Calculated properties

formula & symmetry & theory & mean atomic volume [Å³/atom] \\
\hline
K3CoGe4 & Pmmn & DFT (PBE) & 29.8 \\